H at the Σ5 (210)[001] symmetric tilt grain boundary in fcc Ir, interstitial, 3.03 solute atoms per nm² | r2SCAN | nearest-neighbor H-Ir distance (shortest): 1.81 Å | Bader partial charge on the H solute: -0.03 e | Δδ_n (normal expansion, relative to clean GB): 0.04 Å
SiO2(101) (α-cristobalite, single SiOH: 4.9 nm⁻²), Hf atom (in Cl3HfMgO; bonded to O and 3 Cl) of the adsorbed product of the step Mg-O-H* + HfCl4 → Mg-O-HfCl3* + HCl (earlier: MgCp2 binds at O-H and loses Cp as CpH, then H2O replaces the grafted group's Cp with OH, releasing CpH), θ = 0.61 nm⁻² | r²SCAN ΔSCF on r²SCAN+rVV10 geometries (remark: not checked against measurements; the product may have lower forms; less sure for a transition metal in a compound) | XPS chemical shift of Hf 4f7/2 vs. Hf bonded to 4 Cl in HfCl4(g): -1.68 eV | initial-state Hf 4f7/2 chemical shift referenced to Hf bonded to 4 Cl atoms in the free HfCl4 molecule: -1.28 eV | final-state effect on the Hf 4f7/2 core-electron binding energy shift from Hf bonded to 4 Cl in gaseous HfCl4: -0.40 eV
2×1-reconstructed (100) face of silicon with one hydrogen atom chemisorbed on every dimer atom, band of the umbrella of CH3 bonded to Al (2 modes per cell) at the reacting site after the step Si-H* + AlMe3 → Si-AlMe2* + CH4, 1.2 nm² supercell | PBEsol (remark: not checked against measurements; the product may have lower forms; rough, from few k-points) | integrated IR absorption intensity per cell, summed over both in-plane polarisations: 20 km/mol
non-crystalline Ta2O5 with 4.7 surface OH groups per square nanometer, reaction Ru(C6H6)(chd) → Ru(C6H6)* + chd (Ru(C6H6)(chd) = (benzene)(1,3-cyclohexadiene)ruthenium), 1.27 nm² surface unit cell | r²SCAN+rVV10 (remark: this method missed its lab check on barriers; a lower path may exist; one patch of a glass that a learned potential made; the saddle may be that of another motion; the slab has a lower form) | transition-state energy relative to the adsorbed state: 2.46 eV | apparent activation energy relative to the separated reactants: 1.22 eV
tetragonal titanium aluminide (space group P4/mmm, tetragonal), one O atom captured by the Ti monovacancy, O coordination: 2 Al + 3 Ti | r2SCAN (remark: not checked against measurements; run without spin, though r2SCAN would give the crystal moments) | interstitial O–vacancy binding energy without zero-point correction (positive = attractive): 0.50 eV | binding energy E_b between the vacancy and the O interstitial (zero-point vibrations included, positive if binding is favourable): 0.52 eV
β-Si3N4(0001) with 6.0 NH2 and 6.0 NH per nm², reaction N-Hf(NMe2)3* + NH3 → N-Hf(NH2)(NMe2)2* + HNMe2 (co-reactant's ligand exchange; following N-H* + Hf(NMe2)4 → N-Hf(NMe2)3* + HNMe2; the grafted Hf is bonded to one NH and one NH2 of the surface), 1.50 nm² cell | HSE06-D3(BJ)//r²SCAN+rVV10 (remark: not checked against measurements) | energy of adsorption before reaction, with negative values for bound states: -0.73 eV | net reaction energy including product desorption, from separated reactants to separated products: 0.05 eV | reaction energy ΔE, separated reactants → separated products, at the most favorable site found: -0.05 eV | product-complex energy relative to the separated reactants (products adsorbed, not yet desorbed): -0.18 eV | energy cost of desorbing the gaseous product from the surface: 0.24 eV
bare Ru(0001), reaction MoCl5 → MoCl4* + Cl*, 1.01 nm² cell, gas at 10 Pa | transition-state theory on optB88-vdW//r²SCAN+rVV10 (remark: r2SCAN+rVV10 missed its lab check on sticking probabilities) | log₁₀ of the net reaction rate per surface site (s⁻¹) at 150 °C, side reactions ignored: 4.2 | log₁₀ of the net reaction rate per surface site (s⁻¹) at 250 °C, side reactions ignored: 4.1 | log₁₀ of the net reaction rate per surface site (s⁻¹) at 350 °C, side reactions ignored: 4.1 | log₁₀ of the net reaction rate per surface site (s⁻¹) at 450 °C, side reactions ignored: 4.0
bare monoclinic HfO2(-111), C atom (bonded to 2 H, C and Al; C-C 1.54 Å, C-Al 1.98 Å) of intact adsorbed AlEt3, coverage 0.76 per nm² | r²SCAN ΔSCF on r²SCAN+rVV10 geometries (remark: not checked against measurements) | C 1s binding energy shift relative to C bonded to 2 H, C and Al in gas-phase triethylaluminum: -1.24 eV | initial-state part of the C 1s shift (relative to C bonded to 2 H, C and Al in gaseous AlEt3): -0.34 eV | final-state (screening) part of the C 1s shift (relative to C bonded to 2 H, C and Al in gaseous AlEt3): -0.90 eV
orthorhombic nickel monosilicide (space group Pnma, orthorhombic), MnP-type, b < a < c, uniaxial compression along [001], all other stress components relaxed | r2SCAN | lowest normal-mode frequency of a small supercell at 8% compression strain (center-of-mass translations omitted, negative for an unstable mode): 3.92 THz
aqueous cleavage of the Si-C bond of SiF-CH2 at a corner of the cage Si4(CH2)6, whose other corners bear H (a cluster model of SiC) by HF, 3 additional explicit H₂O, etchant at 1 mol L⁻¹, associative reaction path | LC-ωPBE-D3(BJ)/SMD//B3LYP-D4 (remark: this method missed its lab check; in ωB97M-V/SMD it lies below a neighboring minimum, so is no barrier from that side; a structure keeps a stray imaginary mode) | ΔG_TS1 vs. isolated reactants (Si–F bond making plus 2 H transfers, T = 25 °C): 134.8 kJ mol⁻¹
aqueous Si(OSiH3)2(OH)-CH3, before any attack on the bond shown by the dash | ωB97M-V/SMD//B3LYP-D4 | Wiberg bond index of the Si–C bond to the leaving group: 0.81 | IAO partial charge of the central Si: 1.85 e | leaving-carbon IAO charge: -0.94 e | highest occupied MO energy: -10.955 eV | energy of the lowest unoccupied molecular orbital (which may be diffuse): 0.766 eV
zinc-blende BP (space group F-43m), interstitial Ni, neutral, 1e20 defects/cm³ | PBEsol (partly with r²SCAN force constants) + T-matrix and Boltzmann transport (remark: the same calculation in r2SCAN missed its lab check) | lattice thermal conductivity κ_L at room temperature with the defect modeled as a massless force-constant perturbation: 258 W/m·K